Simulation summary

| Compound | Space group | Functional | Result | experiment |
|---|---|---|---|---|
| PbHgF6 | R-3 | r2SCAN shifted to the HSE06 gap | long-wavelength refractive index 1.66; high-frequency dielectric constant ε_∞ 2.75; refractive index at 589 nm 1.70; Δn(λ → ∞) 0.030; birefringence at 589 nm 0.034; Abbe no. 23 | - |
| MgCoRuSn | F-43m | DFT-r2SCAN | optical absorption per unit volume of a small spherical particle in water between 400 and 700 nm 23 μm²/μm³; optical absorption per unit volume of a small spherical particle in water between 700 and 1350 nm 5.1 μm²/μm³ | - |
| Cu3MnS4 | I-42m | DFT-r2SCAN | V_zz(Mn) 0.17 ×10²¹ V/m²; η_Q(Mn) 0.00; Mn quadrupolar coupling magnitude 1.38 MHz; highest-frequency Mn NQR line 0.413 MHz; V_zz(S) 0.38 ×10²¹ V/m²; η_Q(S) 0.61 | - |
| Pd3AgSb | P21/m | DFT-r2SCAN | elastic tensor component C46 14.7 GPa | - |
| copper(I) hexafluoroantimonate | P-31c | DFT-r2SCAN | occupation n_2p per F atom 5.6; barycentre of the filled part of the F 2p band referenced to the Fermi energy -6.36 eV | - |
| Mg2ZnSn | Fm-3m | DFT-r2SCAN | average volume per atom 20.8 A^3/atom | - |
| MgSe2 | P63/mmc | r2SCAN+rVV10 | splitting of the top two valence bands 0.22 eV | - |
| Na3Pa2TaN6 | C2/m | r2SCAN + spin-orbit coupling | spin splitting of the valence band 0.00 meV; k-linear spin-splitting coefficient of the valence band 0.00 eV Å; conduction-band spin splitting 0.00 meV; conduction-band spin-splitting coefficient α 0.00 eV Å | - |
| ZnFeF5 | P-1 | r2SCAN+U | spacing between the uppermost valence band and the next one of like spin 0.22 eV | - |
| LaZnAl6 | P4/mmm | DFT-r2SCAN | formation energy -0.22 eV/atom | - |
| Bi5Cu2O12 | C2/m | DFT-r2SCAN | net spin moment 0.26 μ_B/atom | - |
| olshanskyite (Ca2[B3O3(OH)6](OH)·3H2O) | - | r2SCAN shifted to the HSE06 gap | long-wavelength refractive index 1.56; high-frequency dielectric constant ε_∞ 2.44; refractive index at 589 nm 1.57; Δn(λ → ∞) 0.017; birefringence at 589 nm 0.018; Abbe no. 85 | - |
| Ca3ScAg4 | P4/mmm | DFT-r2SCAN | ε′(633 nm) -8.2; imaginary relative permittivity (2nk) at 633 nm 8.3 | - |
| ScFe2B2 | I4/mmm | DFT-r2SCAN | product of resistivity and electron mean free path along the least favourable axis 13.6 ×10⁻¹⁶ Ω m²; current spin polarization 48 % | - |
| C10H18OS4 | P21 | r2SCAN+rVV10 | effective mass of holes in the a direction 8.2 mₑ; m_h* along b 10 mₑ; m_h* (⊥ ab plane) 15 mₑ | - |
| silver bismuth selenide | I41/amd | r2SCAN+rVV10 | formation energy -0.28 eV/atom | AgBiSe2 (P-3m1): formation enthalpy = -94.1 kJ/mol (298 K, EMF) |
| Yb4Ge3Si | Pmm2 | DFT-r2SCAN | closest Ge–Si contact distance 2.53 angstrom; d_NN(Ge–Ge) 2.59 angstrom; closest Yb–Ge contact distance 2.99 angstrom | - |
| Ti2CrIr2PdAl2 | P-4m2 | DFT-r2SCAN | average volume of titanium atoms by Bader partitioning 9.1 Å^3; average volume of chromium atoms by Bader partitioning 13.3 Å^3; average volume of iridium atoms by Bader partitioning 25.8 Å^3; average volume of palladium atoms by Bader partitioning 18.2 Å^3; average volume of aluminum atoms by Bader partitioning 6.1 Å^3 | - |
| La4IrTe2Se | P2/m | r2SCAN+rVV10 | La 5d PDOS at E_F (states/eV/La atom) 1.03; La 4f PDOS at E_F (states/eV/La atom) 0.099; Ir 5d PDOS at E_F (states/eV/Ir atom) 0.19; Te 5s PDOS at E_F (states/eV/Te atom) 0.010; Te 5p PDOS at E_F (states/eV/Te atom) 0.10; Se 4p PDOS at E_F (states/eV/Se atom) 0.062 | - |
| LaAg6Ga2 | P4/mmm | DFT-r2SCAN | unscreened free-carrier plasma energy ħω_p 4.87 eV; minimum unscreened ħω_p over polarizations 4.79 eV; lowest plasmon frequency 8.90 eV; −ε′/ε″ (633 nm) 0.82; solar absorptance of an opaque sample 30 %; visible light transmission (VLT) through a 10 nm film 30 % | - |
| Tl2MgTe2 | Ibam | r2SCAN+rVV10 | average volume per atom 34.4 A^3/atom | - |
| KAuPuS3 | Cmcm | r2SCAN+rVV10 | V_zz(K) -0.83 ×10²¹ V/m²; η_Q(K) 0.39; K quadrupolar coupling magnitude 1.21 MHz; highest-frequency K NQR line 0.619 MHz | - |
| Tl2VBr4F2 | I4/mmm | r2SCAN+U+rVV10 | mean Bader charge on thallium atoms 0.72 e; mean Bader charge on vanadium atoms 2.03 e; mean Bader charge on bromine atoms -0.55 e; mean Bader charge on fluorine atoms -0.63 e | - |
| Ba3Ce2O6 | C2/m | r2SCAN+U | CBM effective mass 2.00 mₑ | - |